Simulation summary

Within SevenNet-l3i5+D3(BJ) (machine-learned potential), Y2ScGaO6 (yttrium scandium gallium oxide) in R-3 (remark: without LO-TO splitting) is found to have a highest zone-center phonon of 690 cm⁻¹.
Within DFT-r2SCAN, intermetallic BaRu3Cu2 in P6/mmm is found to have a density of states within about 0.2 eV of the Fermi level of 1.098 states/eV per atom, a shear modulus (Hill average) of 36.27 GPa, a Young's modulus (Hill average) of 100.3 GPa, an elastic constant C11 of 186.8 GPa, an elastic constant C12 of 154.8 GPa and an elastic constant C13 of 95.41 GPa.
Within DFT (LDA), intermetallic NpZn3 in Pm-3m (remark: not the ground state) is found to have a density of states within about 0.4 eV of the Fermi level of 2.507 states/eV per atom and a largest spin moment on one atom of 3.524 μB.
Within BEEF-vdW, Sc4PSe3 in I4/mmm is found to have a density of states within about 0.2 eV of the Fermi level of 0.458 states/eV per atom.
LaPdIn2Si (lanthanum palladium indium silicide) in I4mm was studied in PET-OMat-S (machine-learned potential) (remark: without LO-TO splitting), where its highest zone-center phonon equals 336 cm⁻¹.
Within DFT-r2SCAN, Sc2FeAlC in P4/mmm (at 3 GPa) is found to have a theoretical band gap of 0.00 eV.
Within DFT-HSE06, Ba2PbTe3 in P-3m1 (+2% biaxial strain in the (0001) plane, other dimensions held) is found to have a mean distance to the nearest neighbour of 3.456 Å, a shortest distance from Te to its first shell of neighbours of 3.377 Å and a longest distance from Te to its first shell of neighbours of 3.538 Å.
Within r2SCAN+D3(BJ), gamma-InSe (ε_biax = +2.4% in the (10-10) plane) is found to have an energy relative to the unstrained cell of 5.030 meV/atom and a mean in-plane stress, positive in tension of 1.095 GPa.